Calculated properties

According to r2SCAN+rVV10, isopropoxodimethylaluminium adsorbed on a full inhibitor layer of acetic acid (bound by AcOH → C2H3O2* + ½ H2; 7.4 per nm²) on bare W(110) surface (lateral cell area: 1.48 nm²) has a closest Al···O contact, Al of the molecule to O of an inhibitor of 1.90 Å, a z-position of the precursor Al relative to the top heavy atom of the undisturbed layer of 2.0 Å and a net molecular charge in the adsorbed state (Bader partitioning) of 0.01 e.